Simulation summary

| crystal | system | method | remark | solute binding energy relative to a substitutional site in bulk NiSi2, negative if bound [eV] |
|---|---|---|---|---|
| P substituting for Ni at the Σ11 (113)[1-10] symmetric tilt grain boundary in fluorite NiSi2 | substituting on the most compressed Ni site, one solute atom per 0.72 nm² | DFT-r2SCAN | not checked against measurements | 0.04 |